According to r²SCAN, WRh5 in Cmmm has an intraband plasma frequency of 5.35 eV, a √⟨v_F²⟩ of 4.66 ×10⁵ m/s, a ρ·λ of 8.72 ×10⁻¹⁶ Ω m², a ħω_p,min of 4.57 eV, a largest principal value of ω_p of 5.98 eV and a ρ_0λ along the best axis of 7.00 ×10⁻¹⁶ Ω m².